First-principles data

Crystal  Space group  Case  Method  Remark  Result
BaSrCuAsO  #2  -  DFT-PBEsol  doubtful  average high-frequency dielectric constant 9.371; n$_{∞}$ (orientational average) 3.061
K$_{2}$HgTiSe$_{4}$  #121  -  HLE16  -  average high-frequency dielectric constant 5.057; n$_{∞}$ (orientational average) 2.249
Mg2CdZnO4  P3m1  -1.2% biaxial strain in the (0001) plane  DFT-r2SCAN  doubtful  average high-frequency dielectric constant 3.777; n$_{∞}$ (orientational average) 1.944
Cs$_{3}$RbOCl$_{2}$  #71  -  DFT-PBEsol  doubtful  average high-frequency dielectric constant 2.801; n$_{∞}$ (orientational average) 1.674
NaMgSb  P4/nmm  -2% uniaxial strain along [110]  DFT-PBEsol  doubtful  average high-frequency dielectric constant 9.446; n$_{∞}$ (orientational average) 3.074
TlInF2  Amm2  -  DFT-PBEsol  doubtful  average high-frequency dielectric constant 5.754; n$_{∞}$ (orientational average) 2.399
CsAgO$_{2}$  #47  -  DFT-PBEsol  doubtful  average high-frequency dielectric constant 5.630; n$_{∞}$ (orientational average) 2.373
Na$_{2}$Ba$_{2}$UO$_{2}$S$_{4}$  #2  (001) plane strained biaxially by +4.5%  EV93  -  average high-frequency dielectric constant 4.534; n$_{∞}$ (orientational average) 2.129
Hf$_{3}$ZrO$_{8}$  #121  (001) plane strained biaxially by +2%  DFT-PBEsol  -  average high-frequency dielectric constant 5.309; n$_{∞}$ (orientational average) 2.304; birefringence Δn (n$_{e}$ − n$_{o}$) -0.162
MgLi$_{2}$PbS$_{4}$  #121  -  DFT-PBEsol  doubtful  average high-frequency dielectric constant 5.649; n$_{∞}$ (orientational average) 2.377
Ag$_{2}$UO$_{4}$  #65  -  r2SCAN+D4  doubtful  average high-frequency dielectric constant 5.029; n$_{∞}$ (orientational average) 2.243
LiAg2Cl3  Cmcm  -  DFT-PBEsol  doubtful: it relaxed to a cell whose proportions differ from the given one's by over 8%  average high-frequency dielectric constant 4.610; E$_{onset}$ (α = 10 μm⁻¹) 3.470 eV; reflectance (589 nm) 15.73 %; refractive index n (λ = 589 nm) 2.314; extinction coefficient at 589 nm 0.000; refractive index n (λ = 193 nm) 1.982
Hg$_{2}$Zn$_{5}$Te$_{7}$  #119  -  DFT-r2SCAN  doubtful  average high-frequency dielectric constant 9.384; n$_{∞}$ (orientational average) 3.063
Cs2TeO2F4  I4/mmm  -  HLE16  -  average high-frequency dielectric constant 1.967; n$_{∞}$ (orientational average) 1.403; birefringence Δn (n$_{e}$ − n$_{o}$) 0.038
Li$_{9}$NO$_{3}$  #221  -  HLE16  -  average high-frequency dielectric constant 2.943; E$_{onset}$ (α = 10 μm⁻¹) 5.145 eV; reflectance (589 nm) 6.727 %; refractive index n (λ = 589 nm) 1.700; extinction coefficient at 589 nm 0.000; refractive index n (λ = 193 nm) 1.960
GaAlBP$_{3}$  #8  -  AK13  -  average high-frequency dielectric constant 8.136; n$_{∞}$ (orientational average) 2.852